First-principles data

At the HISS level, a pair made of a substitutional bismuth impurity and carbon in an interstitial position in diamond cubic Si [Fd-3m, #227] (net spin 1 μB at charge 0 and 0 μB at charge -1) (remark: such values missed their lab check) shows a PL band width W(0 K) for electron capture by the 0 state of 0.14 eV and an emission linewidth at 0 K for hole capture by the -1 charge state of 0.15 eV.